First-principles data

compound & system & method & result \\
\hline
intermediate of the gas-phase protolysis Pt(CH3)3Cp + HCl → Pt(CH3)2CpCl + CH4 & singlet, whose only reacting bonds are the old Pt-C and the new H-C & ωB97X-D3(BJ) & entropy minus the summed entropies of the isolated reactants, all at 1 bar and 298 K -143.5 J/(mol K); length of the additional Pt-H bond between the two reactants 1.90 angstrom; MBO of the extra Pt–H bond between the two reactants 0.18; Hirshfeld fragment charge (first reactant) 0.60 e \\
reactant complex of the gas-phase protolysis Cu(Me-amd) + HCOOH → Cu(HCOO) + HMe-amd & singlet; HMe-amd: N,N'-dimethylacetamidine, Me-amd: N,N'-dimethylacetamidinate & ωB97X-D3(BJ) & entropy minus the summed entropies of the isolated reactants, all at 1 bar and 298 K -178.9 J/(mol K); Hirshfeld fragment charge (first reactant) -0.14 e \\
exit-channel complex of the gas-phase TiI₄ + H → TiI₃ + HI abstraction & doublet & ωB97X-D3(BJ) & entropy minus the summed entropies of the isolated reactants, all at 1 bar and 298 K -66.4 J/(mol K); Hirshfeld fragment charge (first reactant) -0.09 e; total spin population on the atoms of the first reactant 1.00 \\
reactant complex of the gas-phase reaction Mo(cyclo[CH2CHCHCHCHCHCH])(CO)2 + Si(NH2)4 → MoH(cyclo[CH2CHCHCHCHCHCH])(NHSi(NH2)3)(CO)2 & singlet; second reactant: a molecular model of an amino group; surface modeled: silicon nitride & ωB97X-D3(BJ) & entropy minus the summed entropies of the isolated reactants, all at 1 bar and 298 K -180.0 J/(mol K); Hirshfeld fragment charge (first reactant) -0.17 e \\